Simulation summary

Formula & Space group & System & Theory & Remark & Result \\
\hline
FeIr5 & Cm & (010) surface, 8.1 Å film & r2SCAN & - & density of states N(E) averaged over approximately E$_F$ ± 0.2 eV 1.106 states/eV per atom; spin polarization P close to the Fermi level 1.60 %; highest spin moment of any atom 3.308 Bohr magnetons \\
ordered InSbS$_{1.5}$Te$_{1.5}$ & R3m & - & r²SCAN+D3(BJ) & - & a 4.048 Å; lattice parameter c 57.50 Å \\
Sc$_2$TiRu$_3$Si$_3$ & Amm2 & - & MACE-MPA-0 (machine-learned potential) & without LO-TO splitting & top zone-centre optical mode 394 cm^-1 \\
strontium hafnate (SrHfO$_3$) & R$\bar{3}$c & $\mathrm{Sb_{Hf}}$, 1 out of 6 & PBEsol & - & total spin magnetic moment of the cell 1 Bohr magnetons; highest spin moment of any atom 0.211 Bohr magnetons \\
RuNiGaAl & Pmmm & neutral Ru-on-Ni antisite, 32-atom cell & r2SCAN & - & density of states N(E) averaged over approximately E$_F$ ± 0.4 eV 0.241 states/eV per atom \\
ZrAu$_2$(1 0 0) slab & I4/mmm & t$_{film}$ = 7.1 Å & LDA & - & density of states N(E) averaged over approximately E$_F$ ± 0.2 eV 0.860 states/eV per atom \\
Pb$_2$Bi$_2$S$_3$Po$_2$ & P$\bar{3}$m1 & $\mathrm{Sb_{Po}}$, 1 out of 8 & r²SCAN+rVV10+SOC & doubtful: it includes the strain energy of another functional's geometry & substitutional energy 0.54 eV \\
Fe$_5$Co$_3$(1 0 0) slab & I4/mmm & t$_{film}$ = 4.0 Å & PBEsol+SOC & - & magnetic moment 2.39 Bohr magnetons per atom \\
ordered Li$_2$TlAlSe$_{2.5}$S$_{1.5}$ & P1 & - & PBEsol & - & electron effective mass 0.31 m₀ \\
FeCo$_4$Ni$_8$(1 1 0) slab & C2/m & t$_{film}$ = 9.5 Å & HISS & doubtful: the run may have ended in a false, metastable or unconverged electronic or spin state & workfunction 4.06 eV \\
GaAl$_2$PSb$_2$(0 1 0) slab & Cm & t$_{film}$ = 6.3 Å & LDA & doubtful: it includes the strain energy of another functional's geometry & surface energy 0.82 J/m2 \\
RuPt$_3$ & P4/mmm & - & PBEsol+DMFT & - & largest long-lived d-shell local moment in the paramagnetic state 0.282 Bohr magnetons; largest equal-time local magnetic moment of any d shell 1.595 Bohr magnetons; quasiparticle mass renormalisation 1.121 \\
Co3Pt4Ni & I4/mmm & (100) surface, 7.5 Å film & HSE06 & - & workfunction 4.69 eV \\
ZrCuGa(11$\bar{2}$0) slab & P$\bar{6}$m2 & t$_{film}$ = 10.4 Å & HISS & doubtful: it includes the strain energy of another functional's geometry & surface energy 2.08 J/m2 \\
CoZnSb & F$\bar{4}$3m & $\mathrm{Pb_{Sb}}$, 1 out of 8 & PET-MAD-S 1.6 (machine-learned potential) & - & substitutional energy 1.01 eV \\
TiRhCo$_4$ & F$\bar{4}$3m & $\mathrm{V_{Rh}}$ (q = 0), relative to the pure elements, supercell of 24 atoms & PBEsol & doubtful & ΔE$_f$ 2.95 eV \\